Calculated properties

reaction between surface-bound AlBr and H that leaves Al and HBr adsorbed on the (110) plane of tungsten; r²SCAN+rVV10//rev-vdW-DF2 (remark: the same calculation in rev-vdW-DF2 missed its lab check; probably too high; no saddle, and the path may rise further); peak energy of the proposed reaction pathway with respect to the separately adsorbed reactants 2.50 eV
β-Mo2N(001) surface reaction MoNI3(ad) + H(ad) → MoNI2(ad) + HI(ad) (Mo/N termination); RPBE//rev-vdW-DF2 (remark: the program warned about an electronic state; the barrier may be far too high, as the path may not begin at the reactant's lowest pose; no saddle, and the path may rise further); peak energy of the proposed reaction pathway with respect to the separately adsorbed reactants 2.75 eV
reaction TaBr* + H* → Ta* + HBr* on N-terminated ε-TaN(10-11); r²SCAN+rVV10//rev-vdW-DF2 (remark: the same calculation in rev-vdW-DF2 missed its lab check; a much lower path may exist; no saddle, and the path may rise further); peak energy of the proposed reaction pathway with respect to the separately adsorbed reactants 4.45 eV
the reaction Zn(C2H5)2* + MoF5* → Zn(C2H5)2F* + MoF4* on Mo(110); r²SCAN+rVV10//rev-vdW-DF2 (remark: the same calculation in rev-vdW-DF2 missed its lab check; no saddle, as the path falls straight to the products; the top lies below the separated reactants or products); peak energy of the proposed reaction pathway with respect to the separately adsorbed reactants -0.01 eV
surface step AlH(CH3)2Cl* + RuCl(CO)3* → Al(CH3)2Cl* + RuHCl(CO)3* on the aluminum-terminated (100) face of RuAl; RPBE//rev-vdW-DF2 (remark: no saddle, as the path falls straight to the products); peak energy of the proposed reaction pathway with respect to the separately adsorbed reactants 1.17 eV
reaction HI* + O* → OH* + I* on Cu(111); r²SCAN+rVV10//rev-vdW-DF2 (remark: the same calculation in rev-vdW-DF2 missed its lab check; probably too high; no saddle, as the path falls straight to the products; the top lies below the separated reactants or products); peak energy of the proposed reaction pathway with respect to the separately adsorbed reactants -0.17 eV